InGaZnO₄ in the amorphous phase, O atom (bonded to 2 In and 1 Zn at 1.96 to 2.08 Å), sample 3, generated by quenching, no defect introduced | LAK on r²SCAN geometries (remark: such values missed their lab check; a learned potential made the glass) | ¹⁷O NMR quadrupolar coupling parameter C_Q 5.03 MHz